When cubic lanthanum lutetium aluminum oxide (La$_3$LuAl$_4$O$_{12}$) (space group Im$\bar{3}$m) is calculated with MS1 (remark: doubtful: it includes the strain energy of another functional's geometry), the enthalpy of mixing ΔH$_{mix}$ from the Pm$\bar{3}$m end members LaAlO$_3$ and LuAlO$_3$ is 6.274 meV/atom.